DFT results

Q: What does AM05 give for Ca2AuSb in P4/mmm?
A: The average volume per atom is 25.5 Å^3/atom.

Task: estimate the DFT-HSE06 result for AuSnBi in F-43m.
Answer: average volume per atom 27.1 Å^3/atom

Q: What does DFT-PBEsol give for Y2ZnAl6 in C2/m (remark: doubtful: it relaxed to a cell whose proportions differ from the given one's by over 8%)?
A: The bulk modulus B_0 is 82 GPa.

Q: What does DFT-r2SCAN give for Ir2ZnGa in Fm-3m?
A: The resistivity ρ at 300 K is 2.9 μΩ cm.

Q: What does HISS+SOC give for ZrS3 in P21/m (-1.5% uniaxial strain along [010])?
A: The theoretical lowest direct bandgap is 2.336 eV.
Measurements on unstrained ZrS3 (ZrSe3 type, P21/m) find a smallest direct gap of 2.57 eV (single crystal, E perpendicular to b, optical absorption).

Q: What does DFT-HSE06 give for AlGa2B2P5 in Imm2?
A: The highest Gamma-point phonon wavenumber of the calculated cell is 713.4 cm⁻¹ and the enthalpy of mixing ΔH_mix from the Imm2 end members Al3B2P5 and Ga3B2P5 is -2.746 meV per atom.

Task: estimate the AM05 result for Mg6Ga2N in Fm-3m.
Answer: near-Fermi-level density of states (DOS, window half-width ≈ 0.4 eV) 0.393 states/eV per atom and highest Gamma-point phonon wavenumber of the calculated cell 482.9 cm⁻¹

Q: What does OFR2 give for MoNi5 in P-62m?
A: The average volume per atom is 11.1 Å^3/atom.

Q: What does DFT-PBEsol give for Al2O3 in C2/m?
A: The lowest optical phonon frequency at Γ (imaginary shown as negative) is 63.87 cm⁻¹, the average high-frequency dielectric constant is 3.278 and the static refractive index n(0) averaged over directions is 1.810.
In the lab, Al2O3 (phase not stated) shows a refractive index of 1.77 (artificial alumina, 99.98% pure). In the lab, Al2O3 (sapphire, R-3c) shows an electronic permittivity of 3.071 (single crystal, extrapolated from visible refractive index, refractive index dispersion).

Q: What does DFT-PBEsol give for TiNbSiC in P63mc?
A: The near-Fermi-level density of states (DOS, window half-width ≈ 0.2 eV) is 0.408 states/eV per atom, the Voigt–Reuss–Hill shear modulus is 101.0 GPa, the VRH Young's modulus is 259.3 GPa, the C11 is 282.9 GPa, the C12 is 147.7 GPa and the C13 is 148.5 GPa.

Task: estimate the M06-SX result for CsCl-type IrAl (+0.75% biaxial strain in the (110) plane).
Answer: near-Fermi-level density of states (DOS, window half-width ≈ 0.2 eV) 0.120 states/eV per atom, energy difference ΔE with respect to the unstrained lattice 1.305 meV per atom and mean in-plane stress σ_∥ (positive = tensile) 3.332 GPa

Task: estimate the SevenNet-0+D3(BJ) (machine-learned potential) result for Ag4Au2TaNbS8 in P-4m2 (-3% biaxial strain in the (001) plane).
Answer: lowest optical phonon frequency at Γ (imaginary shown as negative) -42.34 cm⁻¹